First-principles data

According to hybrid DFT (HSE06), K_{W} in 2H-WSe₂ has a zero-phonon line for hole capture in charge state -2 of 0.87 eV, a relaxation energy for hole capture in charge state -2 of 0.07 eV, a PL peak position for radiative hole capture by the -2 charge state of 0.80 eV and a PL FWHM (300 K, hole capture, initial charge -2) of 0.14 eV.
According to DD-RSH-CAM, Liᵢ in triclinic ZrHfO₄ (space group P1̄) (ordered phase of the alloy) (remark: a lower state may be missing; the carriers may be the host's own; this method missed its lab check on levels) has a zero-phonon line for hole capture in charge state 0 of 5.89 eV, a relaxation energy for hole capture in charge state 0 of 0.99 eV, a PL peak position for radiative hole capture by the 0 charge state of 4.90 eV and a PL FWHM (300 K, hole capture, initial charge 0) of 0.66 eV.
According to DD-RSH-CAM, Zn_{Si} in 4H-SiC (substitutional site 2b, coordination number 4 with C ligands, mean bond length at the site 1.89 Å) (remark: a charge may not be stable) has a zero-phonon line (ZPL) for electron capture at q = -1 of 1.93 eV, an E_rel (e⁻ capture at q = -1) of 0.36 eV, an average vibrational quantum for electron capture by a centre of charge -1 of 77 meV, a Huang–Rhys factor (lower bound) for electron capture in the -1 charge state of 4.7, a classical electron capture barrier for charge state -1 of 1.70 eV and an emission peak energy for radiative electron capture in charge state -1 of 1.57 eV.
At the hybrid DFT (HSE06) level, Tiᵢ in rhombohedral GaInZnO₄ (space group R3m) (remark: a lower state may be missing; the guest may have taken a host atom's site; this method missed its lab check on levels) shows a zero-phonon line for hole capture in charge state +3 of 2.48 eV, a relaxation energy for hole capture in charge state +3 of 1.27 eV, an average phonon energy for hole capture in charge state +3 of 68 meV, a Huang–Rhys factor S (lower bound, hole capture, q = +3) of 18.6, a ΔEb (classical, nonradiative hole capture, q = +3) of 0.29 eV and a PL peak position for radiative hole capture by the +3 charge state of 1.21 eV.
At the r2SCAN with HSE06 band edges + a polaron self-interaction correction level, Ba on In's site in bixbyite In2O3 (space group Ia-3) (on the 8a site with 6 O neighbours at a mean 2.18 Å) (remark: this method missed its lab check on levels) shows a zero-phonon line (ZPL) for electron capture at q = 0 of 1.57 eV, an E_rel (e⁻ capture at q = 0) of 0.82 eV, an average vibrational quantum for electron capture by a centre of charge 0 of 51 meV, a Huang–Rhys factor (lower bound) for electron capture in the 0 charge state of 16.2, a classical electron capture barrier for charge state 0 of 0.17 eV and an emission bandwidth at 300 K for electron capture by a center of charge 0 of 0.55 eV.
At the hybrid DFT (HSE06) level, Re_{Si} in sinoite (Si₂ON₂) shows a zero-phonon line (ZPL) for electron capture at q = +1 of 3.89 eV, an E_rel (e⁻ capture at q = +1) of 0.79 eV, an average vibrational quantum for electron capture by a centre of charge +1 of 107 meV, a Huang–Rhys factor (lower bound) for electron capture in the +1 charge state of 7.4, a classical electron capture barrier for charge state +1 of 3.06 eV and an emission peak energy for radiative electron capture in charge state +1 of 3.10 eV.
According to r2SCAN with HSE06 band edges + a polaron self-interaction correction, Mo_{Ti} in cubic TiSrO₃ (space group Pm3̄m) (remark: a charge may not be stable) has a zero-phonon line for hole capture in charge state +1 of 2.56 eV, a relaxation energy for hole capture in charge state +1 of 0.78 eV, an average phonon energy for hole capture in charge state +1 of 85 meV, a Huang–Rhys factor S (lower bound, hole capture, q = +1) of 9.2, a ΔEb (classical, nonradiative hole capture, q = +1) of 1.02 eV and a PL FWHM (300 K, hole capture, initial charge +1) of 0.63 eV.
According to DD-RSH-CAM, Cr_{Al} in AlAs (remark: this method missed its lab check on levels) has a zero-phonon line (ZPL) for electron capture at q = 0 of 1.37 eV, an E_rel (e⁻ capture at q = 0) of 0.21 eV, an average vibrational quantum for electron capture by a centre of charge 0 of 36 meV, a Huang–Rhys factor (lower bound) for electron capture in the 0 charge state of 5.9, a classical electron capture barrier for charge state 0 of 1.62 eV and an emission peak energy for radiative electron capture in charge state 0 of 1.16 eV.
According to r2SCAN with HSE06 band edges, B_{O} in YAG (Al₅Y₃O₁₂) (space group Ia3̄d) (remark: an unsure finite-size correction) has a zero-phonon line for hole capture in charge state +2 of 3.84 eV, a relaxation energy for hole capture in charge state +2 of 1.63 eV and a PL FWHM (300 K, hole capture, initial charge +2) of 0.89 eV.
At the r2SCAN with HSE06 band edges level, Pᵢ in tetragonal GeSi₃ (space group P4̄m2) (ordered phase of the alloy) (remark: a lower state may be missing; a charge may not be stable; this method missed its lab check on levels) shows a zero-phonon line (ZPL) for electron capture at q = +1 of 0.52 eV, an E_rel (e⁻ capture at q = +1) of 0.17 eV, an average vibrational quantum for electron capture by a centre of charge +1 of 22 meV, a classical electron capture barrier for charge state +1 of 0.18 eV and an emission bandwidth at 300 K for electron capture by a center of charge +1 of 0.23 eV.
At the DD-RSH-CAM level, Ti_{Hf} in monoclinic HfO₂ (remark: this method missed its lab check on levels) shows a zero-phonon line for hole capture in charge state -1 of 4.13 eV, a relaxation energy for hole capture in charge state -1 of 1.13 eV, an average phonon energy for hole capture in charge state -1 of 76 meV, a Huang–Rhys factor S (lower bound, hole capture, q = -1) of 14.9, a ΔEb (classical, nonradiative hole capture, q = -1) of 1.97 eV and a PL peak position for radiative hole capture by the -1 charge state of 2.99 eV.
At the hybrid DFT (HSE06) level, Be_{Al} in α-Al₂O₃ (space group R3̄c) (remark: not checked against measurements) shows a zero-phonon line (ZPL) for electron capture at q = 0 of 6.91 eV, an E_rel (e⁻ capture at q = 0) of 1.40 eV, an average vibrational quantum for electron capture by a centre of charge 0 of 79 meV, a Huang–Rhys factor (lower bound) for electron capture in the 0 charge state of 17.8, a classical electron capture barrier for charge state 0 of 5.44 eV and an emission peak energy for radiative electron capture in charge state 0 of 5.51 eV.
At the hybrid DFT (HSE06) level, Ruᵢ in zinc-blende CdS (space group F4̄3m) (remark: a lower state may be missing; this method missed its lab check on levels) shows a zero-phonon line (ZPL) for electron capture at q = +2 of 1.14 eV, an E_rel (e⁻ capture at q = +2) of 0.41 eV, an average vibrational quantum for electron capture by a centre of charge +2 of 29 meV, a Huang–Rhys factor (lower bound) for electron capture in the +2 charge state of 14.0, a classical electron capture barrier for charge state +2 of 0.33 eV and an emission peak energy for radiative electron capture in charge state +2 of 0.73 eV.
At the r2SCAN with HSE06 band edges level, Ag on Zr's site in monoclinic ZrO2 (space group P21/c) shows a zero-phonon line (ZPL) for electron capture at q = -1 of 2.94 eV, an E_rel (e⁻ capture at q = -1) of 1.03 eV, an average vibrational quantum for electron capture by a centre of charge -1 of 70 meV, a Huang–Rhys factor (lower bound) for electron capture in the -1 charge state of 14.8, a classical electron capture barrier for charge state -1 of 0.88 eV and an emission bandwidth at 300 K for electron capture by a center of charge -1 of 0.68 eV.
According to hybrid DFT (HSE06), Wᵢ in CuAu-I AlGaAs₂ (ordered phase of the alloy) (remark: a lower state may be missing; this method missed its lab check on levels) has a zero-phonon line for hole capture in charge state 0 of 0.97 eV, a relaxation energy for hole capture in charge state 0 of 0.14 eV, an average phonon energy for hole capture in charge state 0 of 33 meV, a Huang–Rhys factor S (lower bound, hole capture, q = 0) of 4.3, a ΔEb (classical, nonradiative hole capture, q = 0) of 1.19 eV and a PL peak position for radiative hole capture by the 0 charge state of 0.83 eV.
At the hybrid DFT (HSE06) level, Si_{Ga} in GaP (remark: not converged with the cell's size; this method missed its lab check on levels) shows a zero-phonon line for hole capture in charge state 0 of 2.09 eV, a relaxation energy for hole capture in charge state 0 of 0.23 eV, an average phonon energy for hole capture in charge state 0 of 38 meV, a Huang–Rhys factor S (lower bound, hole capture, q = 0) of 6.0, a ΔEb (classical, nonradiative hole capture, q = 0) of 3.79 eV and a PL peak position for radiative hole capture by the 0 charge state of 1.86 eV.
According to hybrid DFT (HSE06), Ru on Pb's site in tetragonal PbTiO3 (space group P4mm) has a zero-phonon line (ZPL) for electron capture at q = +1 of 1.59 eV, an E_rel (e⁻ capture at q = +1) of 0.96 eV, an average vibrational quantum for electron capture by a centre of charge +1 of 71 meV, a Huang–Rhys factor (lower bound) for electron capture in the +1 charge state of 13.5 and a classical electron capture barrier for charge state +1 of 0.10 eV.
According to r2SCAN with HSE06 band edges, Zn_{Ce} in ceria (CeO₂) has a zero-phonon line (ZPL) for electron capture at q = +1 of 2.40 eV, an E_rel (e⁻ capture at q = +1) of 0.82 eV, an average vibrational quantum for electron capture by a centre of charge +1 of 74 meV, a Huang–Rhys factor (lower bound) for electron capture in the +1 charge state of 11.0, a classical electron capture barrier for charge state +1 of 0.77 eV and an emission bandwidth at 300 K for electron capture by a center of charge +1 of 0.61 eV.
At the r2SCAN+rVV10 with HSE06 band edges level, interstitial Cr in α-GeSe (space group Pnma) (remark: a lower state may be missing) shows a zero-phonon line (ZPL) for electron capture at q = +2 of 0.82 eV.
At the DD-RSH-CAM level, Si on Ca's site in CaF2 (space group Fm-3m) shows a zero-phonon line for hole capture in charge state -1 of 10.57 eV, a relaxation energy for hole capture in charge state -1 of 2.54 eV, an average phonon energy for hole capture in charge state -1 of 39 meV, a Huang–Rhys factor S (lower bound, hole capture, q = -1) of 64.3, a ΔEb (classical, nonradiative hole capture, q = -1) of 6.35 eV and a PL peak position for radiative hole capture by the -1 charge state of 8.03 eV.
At the hybrid DFT (HSE06) level, Sc on Sn's site in rutile SnO2 (space group P42/mnm) (remark: a lower state may be missing; a charge may not be stable; not checked against measurements) shows a zero-phonon line (ZPL) for electron capture at q = 0 of 2.30 eV, an E_rel (e⁻ capture at q = 0) of 1.24 eV, an average vibrational quantum for electron capture by a centre of charge 0 of 50 meV, a Huang–Rhys factor (lower bound) for electron capture in the 0 charge state of 24.9, a classical electron capture barrier for charge state 0 of 0.22 eV and an emission peak energy for radiative electron capture in charge state 0 of 1.06 eV.
At the hybrid DFT (HSE06) level, F_{C} in cubic diamond (C) shows a zero-phonon line for hole capture in charge state -1 of 3.50 eV, a relaxation energy for hole capture in charge state -1 of 0.08 eV, an average phonon energy for hole capture in charge state -1 of 132 meV, a Huang–Rhys factor S (lower bound, hole capture, q = -1) of 0.6, a ΔEb (classical, nonradiative hole capture, q = -1) of 35.56 eV and a PL peak position for radiative hole capture by the -1 charge state of 3.41 eV.
At the r2SCAN with HSE06 band edges level, Br_{N} in β-Si₃N₄ (Wyckoff position 2c, coordinated by 3 Si at an average distance of 1.73 Å) shows a zero-phonon line for hole capture in charge state 0 of 3.16 eV, a relaxation energy for hole capture in charge state 0 of 1.06 eV, an average phonon energy for hole capture in charge state 0 of 74 meV, a Huang–Rhys factor S (lower bound, hole capture, q = 0) of 14.3, a ΔEb (classical, nonradiative hole capture, q = 0) of 1.04 eV and a PL FWHM (300 K, hole capture, initial charge 0) of 0.70 eV.
At the DD-RSH-CAM level, N_{F} in rutile MgF₂ (space group P4₂/mnm) shows a zero-phonon line (ZPL) for electron capture at q = +1 of 8.54 eV, an E_rel (e⁻ capture at q = +1) of 7.16 eV, an average vibrational quantum for electron capture by a centre of charge +1 of 81 meV, a Huang–Rhys factor (lower bound) for electron capture in the +1 charge state of 88.0 and a classical electron capture barrier for charge state +1 of 0.07 eV.
At the hybrid DFT (HSE06) level, In_{Mo} in 2H-MoS₂ (space group P6₃/mmc) (remark: a lower state may be missing; not checked against measurements) shows a zero-phonon line (ZPL) for electron capture at q = 0 of 1.03 eV, an E_rel (e⁻ capture at q = 0) of 0.01 eV, an emission peak energy for radiative electron capture in charge state 0 of 1.01 eV and an emission bandwidth at 300 K for electron capture by a center of charge 0 of 0.06 eV.
At the r2SCAN+rVV10 with HSE06 band edges level, interstitial B in Ge4Se3S (space group P-1) (an ordered alloy) (remark: a lower state may be missing; a charge may not be stable) shows a zero-phonon line for hole capture in charge state -2 of 0.86 eV, a relaxation energy for hole capture in charge state -2 of 0.22 eV, an average phonon energy for hole capture in charge state -2 of 28 meV, a Huang–Rhys factor S (lower bound, hole capture, q = -2) of 7.9, a ΔEb (classical, nonradiative hole capture, q = -2) of 0.46 eV and a PL FWHM (300 K, hole capture, initial charge -2) of 0.26 eV.
According to DD-RSH-CAM, Na_{Ge} in zinc-blende GeSi (remark: not converged with the cell's size) has a zero-phonon line for hole capture in charge state -2 of 0.71 eV.
According to r2SCAN with HSE06 band edges, Li_{Si} in Si has a zero-phonon line for hole capture in charge state -1 of 0.71 eV, a relaxation energy for hole capture in charge state -1 of 0.10 eV, an average phonon energy for hole capture in charge state -1 of 45 meV, a Huang–Rhys factor S (lower bound, hole capture, q = -1) of 2.2, a ΔEb (classical, nonradiative hole capture, q = -1) of 0.96 eV and a PL FWHM (300 K, hole capture, initial charge -1) of 0.19 eV.
At the DD-RSH-CAM level, Siᵢ in cristobalite-like GeSe₂ (space group I4̄2d) (remark: a lower state may be missing; a charge may not be stable; this method missed its lab check on levels) shows a zero-phonon line (ZPL) for electron capture at q = +1 of 1.55 eV, an E_rel (e⁻ capture at q = +1) of 0.48 eV, an average vibrational quantum for electron capture by a centre of charge +1 of 18 meV, a classical electron capture barrier for charge state +1 of 0.60 eV, an emission peak energy for radiative electron capture in charge state +1 of 1.07 eV and an emission bandwidth at 300 K for electron capture by a center of charge +1 of 0.38 eV.
According to hybrid DFT (HSE06), Cu_{Al} in monoclinic Al₃YN₄ (space group Cm) (ordered alloy, Wyckoff position 2a, coordinated by 4 N at an average distance of 1.96 Å) (remark: this method missed its lab check on levels) has a zero-phonon line for hole capture in charge state -2 of 2.22 eV, a relaxation energy for hole capture in charge state -2 of 0.82 eV, an average phonon energy for hole capture in charge state -2 of 52 meV, a Huang–Rhys factor S (lower bound, hole capture, q = -2) of 15.9, a ΔEb (classical, nonradiative hole capture, q = -2) of 0.59 eV and a PL peak position for radiative hole capture by the -2 charge state of 1.39 eV.
According to DD-RSH-CAM, Mg_{Ga} in beta-Ga₂O₃ (4i site, CN = 6 (O), mean d = 2.00 Å) (remark: a lower state may be missing; this method missed its lab check on levels) has a zero-phonon line (ZPL) for electron capture at q = 0 of 3.60 eV, an E_rel (e⁻ capture at q = 0) of 1.52 eV, an average vibrational quantum for electron capture by a centre of charge 0 of 53 meV, a Huang–Rhys factor (lower bound) for electron capture in the 0 charge state of 28.7, a classical electron capture barrier for charge state 0 of 0.71 eV and an emission peak energy for radiative electron capture in charge state 0 of 2.08 eV.
At the hybrid DFT (HSE06) level, Ba_{Ge} in Ge (remark: an unsure finite-size correction; not converged with the cell's size; a charge may not be stable; this method missed its lab check on levels) shows a zero-phonon line (ZPL) for electron capture at q = 0 of 0.40 eV.